Formula, System, Theory, Remark, Reaction energy without zero-point or thermal corrections [eV], Reaction free energy at 200 °C with each gas at 1 bar [eV], Reaction free energy at 300 °C with each gas at 1 bar [eV], Reaction free energy at 400 °C with each gas at 1 bar [eV]
overall reaction MoCl₅(g) + (5/2) H₂O(g) = Mo(s) + (5/4) O₂(g) + 5 HCl(g), -, rev-vdW-DF2, "this method missed its lab check, putting depositions too far uphill", 6.73, 4.63, 4.29, 3.95
reaction Rh(hfac)(CO)2(g) + 1/2 H2(g) + 2 O2(g) → Rh(s) + CF3CHO(g) + CF2O(g) + 2 CO2(g) + 2 CO(g) + HF(g), hfac: hexafluoroacetylacetonate, r2SCAN+rVV10//rev-vdW-DF2, "this method missed its lab check, putting depositions too far uphill", -6.39, -9.15, -9.71, -10.25
reaction Ru(cod)(CO)3(g) + 19/2 O2(g) → Ru(s) + 11 CO2(g) + 6 H2(g), "cod: 1,5-cyclooctadiene", RPBE//rev-vdW-DF2, "this method missed its lab check, putting depositions too far uphill", -38.09, -42.53, -43.27, -44.03